Calculated properties

Within r2SCAN meta-GGA, MgAl2O4 (Imma) is found to have an energy relative to the Fd-3m phase of 39.02 meV per atom.